Simulation summary

CaMg14Hf (P-6m2) was studied in DFT (r2SCAN), where its total DOS at the Fermi energy calculated with SOC equals 0.51 per eV per atom and its E_coh (SOC) equals 1.94 eV atom⁻¹.
Bi₂Zr₃Sb (Cmcm) was studied in r2SCAN+rVV10, where its total DOS at the Fermi energy calculated with SOC equals 0.54 per eV per atom.
Sc₄SiCSb (Cmcm) was studied in DFT (r2SCAN), where its total DOS at the Fermi energy calculated with SOC equals 0.69 per eV per atom.
Within DFT (r2SCAN), Ir₃La₆Te (P2₁/m) is found to have a total DOS at the Fermi energy calculated with SOC of 0.63 per eV per atom.
Within r2SCAN+U, TaCrO₅ (Pnma) is found to have a total DOS at the Fermi energy calculated with SOC of 0.16 per eV per atom.
Within r2SCAN+rVV10, BiLa₃NSe (P2₁/m) is found to have a total DOS at the Fermi energy calculated with SOC of 0.49 per eV per atom.
Within r2SCAN+rVV10, Ti₃Te₄Se₂ (P3m1) is found to have a total DOS at the Fermi energy calculated with SOC of 0.36 per eV per atom.
Within r2SCAN+rVV10, Ni₂BiTe₂ (P6₃/mmc) is found to have a total DOS at the Fermi energy calculated with SOC of 0.51 per eV per atom.
SnIn₃Pt₄Y₂ (P-4m2) was studied in DFT (r2SCAN), where its total DOS at the Fermi energy calculated with SOC equals 0.33 per eV per atom.
Within DFT (r2SCAN), W₄Nb₄Ta (I4/mmm) is found to have a total DOS at the Fermi energy calculated with SOC of 0.68 per eV per atom and an E_coh (SOC) of 7.09 eV atom⁻¹.
Within DFT (r2SCAN), Ca2HfRh4As3 (P-4m2) is found to have a total DOS at the Fermi energy calculated with SOC of 0.39 per eV per atom.
Mo₅WV₄ (P4/mmm) was studied in DFT (r2SCAN), where its total DOS at the Fermi energy calculated with SOC equals 0.55 per eV per atom.
Au₄Ag (C2/m) was studied in DFT (r2SCAN), where its total DOS at the Fermi energy calculated with SOC equals 0.26 per eV per atom.
Within DFT (r2SCAN), Al₂Au₂Mg (Pmmn) is found to have a total DOS at the Fermi energy calculated with SOC of 0.28 per eV per atom.
Within DFT (r2SCAN), Cu₅Pd₆Sb (Cmmm) is found to have a total DOS at the Fermi energy calculated with SOC of 0.30 per eV per atom.
AlIrCoFe (F-43m) was studied in DFT (r2SCAN), where its total DOS at the Fermi energy calculated with SOC equals 0.16 per eV per atom and its E_coh (SOC) equals 5.35 eV atom⁻¹.